r2SCAN+rVV10 with HSE06 band edges predicts that a GeI<sub>2</sub>/SnSe<sub>2</sub> heterobilayer has a conduction band offset (GeI<sub>2</sub> relative to SnSe<sub>2</sub>) of 1.42 eV.
r2SCAN+rVV10 with HSE06 band edges predicts that a Sb<sub>2</sub>Te<sub>2</sub>Se/GeI<sub>2</sub> heterobilayer has a conduction band offset (Sb<sub>2</sub>Te<sub>2</sub>Se relative to GeI<sub>2</sub>) of -0.831 eV.